Calculated properties

Ti$_4$O$_3$N (Pm$\bar{3}$m); r2SCAN meta-GGA; smallest eigenvalue of the plasma frequency tensor 6.51 eV; plasma frequency anisotropy ω$_p$,mid/ω$_p$,max along the principal axes 1; solar absorption efficiency of a flat surface 17 %; visible light transmission (VLT) at 200 nm film thickness 0.00 %; plasmonic figure of merit −ε′/ε″ at 555 nm 2.44; R(555 nm) 83 %